Simulation summary

Task: estimate the rev-vdW-DF2 result for Y substituting for Sc (next to 4 As and 2 Se) in Sc5As2Se2 (Cmce) (1 in 20) (remark: doubtful: it includes the strain energy of another functional's geometry).
Answer: energy of substitution 0.48 eV

Q: What does MACE-MPA-0 (machine-learned potential) give for the point defect Cl_S in CsYbS2 (P6_3/mmc, no. 194) (substituted fraction x = 1/16)?
A: The energy of substitution is -2.65 eV.

Q: What does DFT-PBEsol give for the point defect Ag_Pt in Ti2Pt (I4/mmm, no. 139) (substituted fraction x = 1/9)?
A: The energy of substitution is 2.06 eV.

Q: What does DFT (LDA) give for the point defect Si_Al in YPt4Ga2Al (R-3m, no. 166) (substituted fraction x = 1/4) (remark: doubtful: it includes the strain energy of another functional's geometry)?
A: The energy of substitution is 0.67 eV.

Q: What does vdW-DF give for the point defect Sn_Ge in chalcopyrite zinc germanium phosphide (I-42d, no. 122) (substituted fraction x = 1/16) (remark: doubtful: it includes the strain energy of another functional's geometry)?
A: The energy of substitution is 0.16 eV.

Q: What does AM05 give for the point defect La_Ba in SrSi2-type barium disilicide (substituted fraction x = 1/8) (remark: doubtful: it includes the strain energy of another functional's geometry)?
A: The energy of substitution is 0.17 eV.

Q: What does vdW-DF2 give for Ag substituting for Mg in MgMnAu2 (P4/mmm) (1 in 8) (remark: doubtful: it includes the strain energy of another functional's geometry)?
A: The energy of substitution is 1.29 eV.

Q: What does PET-MAD-S 1.6 (machine-learned potential) give for the point defect Ir_In in chalcopyrite copper indium diselenide (substituted fraction x = 1/8)?
A: The energy of substitution is 2.87 eV.

Task: estimate the SevenNet-0 (machine-learned potential) result for the point defect B_C in antiperovskite Co3SnC (Pm-3m, no. 221) (substituted fraction x = 1/7).
Answer: energy of substitution -0.89 eV

Q: What does DFT-r2SCAN give for the point defect In_Ge (site 8 of 9) in ordered Ge0.5625Si0.4375 (Cm, no. 8) (substituted fraction x = 1/18)?
A: The energy of substitution is 0.86 eV.

Q: What does PET-OMat-S (machine-learned potential) give for the point defect Ga_Al (11-fold site) in CrPt2Al4 (C2/m, no. 12) (substituted fraction x = 1/24)?
A: The energy of substitution is 0.53 eV.

Q: What does DFT-HSE06 give for the point defect Bi_Sn in Sc3SnO (C2/m, no. 12) (substituted fraction x = 1/6)?
A: The energy of substitution is 0.71 eV.

Task: estimate the PET-OMat-S (machine-learned potential) result for the point defect Fe_Pt (next to 8 Cr and 4 Pt) in Cr5Pt3 (Cmmm, no. 65) (substituted fraction x = 1/12).
Answer: energy of substitution 0.57 eV

Q: What does TM give for the point defect Ag_Pt (12-fold site) in Sc2Pt3CuSi4 (P-4m2, no. 115) (substituted fraction x = 1/12) (remark: doubtful: it includes the strain energy of another functional's geometry)?
A: The energy of substitution is 1.82 eV.

Q: What does BEEF-vdW give for the point defect Si_P (site 2 of 2) in P2WO8 (C2/m, no. 12) (substituted fraction x = 1/8) (remark: doubtful: it includes the strain energy of another functional's geometry)?
A: The energy of substitution is 0.09 eV.

Q: What does BEEF-vdW give for Mn substituting for Hg in Cu2HgSiS4 (Pmn21) (1 in 4) (remark: doubtful: it includes the strain energy of another functional's geometry)?
A: The energy of substitution is -1.42 eV.

Q: What does WC give for the point defect Hg_Tl in Na2TlInS4 (P2/m, no. 10) (substituted fraction x = 1/4) (remark: doubtful: it includes the strain energy of another functional's geometry)?
A: The energy of substitution is 0.29 eV.

Task: estimate the DFT-PBEsol result for the point defect Ge_Al (next to 6 Al, 3 Mo and 3 Nb) in NbMo3Al2C2 (P3m1, no. 156) (substituted fraction x = 1/8).
Answer: energy of substitution 0.32 eV

Task: estimate the MS1 result for the point defect N_C (next to 4 Si) in SnSi5C6 (C222, no. 21) (substituted fraction x = 1/12) (remark: doubtful: it includes the strain energy of another functional's geometry).
Answer: energy of substitution 0.03 eV

Q: What does r²SCAN+D4 give for the point defect Se_S (next to 1 Sb) in a sheet of SbS2 (substituted fraction x = 1/20)?
A: The energy of substitution is 0.21 eV.

Task: estimate the DFT (LDA) result for the point defect Zr_Ti in TiRh7 (Fm-3m, no. 225) (substituted fraction x = 1/4) (remark: doubtful: it includes the strain energy of another functional's geometry).
Answer: energy of substitution -0.10 eV

Task: estimate the DFT (LDA) result for the point defect Zn_As in NaCl-type uranium arsenide (substituted fraction x = 1/16) (remark: doubtful: it includes the strain energy of another functional's geometry).
Answer: energy of substitution 3.57 eV

Q: What does mBEEF give for As substituting for S in Ag2HgSnS2Te2 (C2) (1 in 8) (remark: doubtful: it includes the strain energy of another functional's geometry)?
A: The energy of substitution is 0.90 eV.

Q: What does DFT-r2SCAN give for the point defect Ag_Rh (next to 3 Ir and 9 Rh) in IrRh4 (R-3m, no. 166) (substituted fraction x = 1/28)?
A: The energy of substitution is 1.24 eV.

Q: What does vdW-DF2 give for the point defect W_Nb in NbAu2 (P6/mmm, no. 191) (substituted fraction x = 1/9) (remark: doubtful: it includes the strain energy of another functional's geometry)?
A: The energy of substitution is 1.91 eV.

Q: What does GAM give for the point defect S_Te (3-fold site) in Fe3Te4 (R-3, no. 148) (substituted fraction x = 1/16) (remark: doubtful: it includes the strain energy of another functional's geometry)?
A: The energy of substitution is -0.34 eV.

Task: estimate the r²SCAN+D3(BJ) result for Cu substituting for Zn in Ba2ZnNAs (P21/m) (1 in 8) (remark: doubtful: it includes the strain energy of another functional's geometry).
Answer: energy of substitution 1.07 eV

Task: estimate the LAK result for the point defect P_N (next to 2 Ga and 2 In) in ordered In0.2Ga0.8N (Imm2, no. 44) (substituted fraction x = 1/15) (remark: doubtful: it includes the strain energy of another functional's geometry).
Answer: energy of substitution 1.93 eV

Task: estimate the MACE-MPA-0 (machine-learned potential) result for the point defect Sc_Zr (site 1 of 2) in ordered Hf0.2Zr0.8Co (P4/mmm, no. 123) (substituted fraction x = 1/16).
Answer: energy of substitution -0.29 eV

Q: What does DFT-r2SCAN give for the point defect Zn_Bi in bismuth oxyselenide (Bi2O2Se) (I4/mmm, no. 139) (substituted fraction x = 1/10)?
A: The energy of substitution is 0.85 eV.

Q: What does DFT (LDA) give for the point defect O_P (next to 3 Al and 1 In) in InAl3P2As2 (Cm, no. 8) (substituted fraction x = 1/8) (remark: doubtful: it includes the strain energy of another functional's geometry)?
A: The energy of substitution is -1.93 eV.

Q: What does r²SCAN+SOC give for the point defect Si_Ge (site 2 of 3) in scandium digermanide (ScGe2) (C2/c, no. 15) (substituted fraction x = 1/32) (remark: doubtful: it includes the strain energy of another functional's geometry)?
A: The energy of substitution is 0.17 eV.